{"compound": "RhCp(CO)2 adsorbed on Rh(211) precovered with 1.7 (Cp) per nm²", "system": "lateral cell area: 1.78 nm²", "method": "rev-vdW-DF2", "remark": "this method missed its lab check on clean surfaces; the layer rearranges into a higher form than its reference, and a lower one may exist; an adsorbate's ring lies on the surface, and has nearly left its metal; the search may have missed a lower arrangement of the layer", "adsorption energy (negative if bound) [eV]": -4.17}